DFT results

- Cu₄Al₃ [Immm, no. 71]: DFT (PBEsol) E_form -0.18 eV atom⁻¹
- MoGaOF₂ [P4/mmm, no. 123]: RPA@r2SCAN E_form -1.45 eV atom⁻¹
- U₂Ti [P6/mmm, no. 191]: PET-MAD-S 1.6 (machine-learned potential) E_form -0.03 eV atom⁻¹
- Cr₂GeN [P6₃/mmc, no. 194]: DFT (PBEsol) E_form -0.39 eV atom⁻¹
- Ni₂Al [I4/mcm, no. 140]: BEEF-vdW E_form -0.24 eV atom⁻¹
- Hg3PbTe4 [P-43m]: HSE06 hybrid DFT E_form -0.23 eV atom⁻¹
- Fe₆Co₂Pt₃Ni [Amm2, no. 38]: WC (remark: doubtful: it includes the strain energy of another functional's geometry) E_form -0.10 eV atom⁻¹
- Nb₄O₅ [I4/m, no. 87]: DFT (PBEsol) E_form -2.09 eV atom⁻¹
- In₂Te₃ (indium(III) telluride) [F4̄3m, no. 216]: BEEF-vdW E_form -0.28 eV atom⁻¹ [lab value: In2Te3 (cubic, F-43m): formation enthalpy -191 kJ/mol]
- Sc3Rh4Zn [R-3m]: AM05 (remark: doubtful: it includes the strain energy of another functional's geometry) E_form -0.86 eV atom⁻¹
- LaAlS₃ [R3̄c, no. 167]: MACE-MPA-0+D3(BJ) (machine-learned potential) E_form -1.72 eV atom⁻¹
- Co₅Hg [Cmmm, no. 65]: MACE-MPA-0 (machine-learned potential) E_form 0.27 eV atom⁻¹
- ZrFeCo₄ [F4̄3m, no. 216]: SevenNet-0 (machine-learned potential) E_form -0.15 eV atom⁻¹
- SnMo₂Se₂Te₄ [P3m1, no. 156]: r2SCAN+rVV10 E_form -0.23 eV atom⁻¹
- Mo₃Cu [Pm3̄n, no. 223]: HSE06 hybrid DFT (remark: doubtful: it includes the strain energy of another functional's geometry) E_form 0.26 eV atom⁻¹
- Ta₂Ag [Fmmm, no. 69]: DFT (PBEsol) E_form 0.12 eV atom⁻¹
- CoNi₃ [I4/mmm, no. 139]: r2SCAN meta-GGA E_form 0.00 eV atom⁻¹
- ZrV2Se4Te2 [P3m1]: r2SCAN+rVV10 E_form -0.88 eV atom⁻¹
- RuAgCu₂ [P2/m, no. 10]: HSE06 hybrid DFT (remark: doubtful: it includes the strain energy of another functional's geometry) E_form 0.34 eV atom⁻¹
- MgMnSi [P4/nmm, no. 129]: rVV10 E_form -0.20 eV atom⁻¹
- Sc6TaO12 [R-3]: DFT (PBEsol) E_form -3.40 eV atom⁻¹
- WSTe [Aem2, no. 39]: BEEF-vdW (remark: doubtful: it includes the strain energy of another functional's geometry) E_form -0.16 eV atom⁻¹
- PdLi₈ [I4/mmm, no. 139]: DFT-LDA (remark: doubtful: it includes the strain energy of another functional's geometry) E_form -0.11 eV atom⁻¹
- Ni2InBi [P4mm]: DFT (PBEsol) E_form 0.10 eV atom⁻¹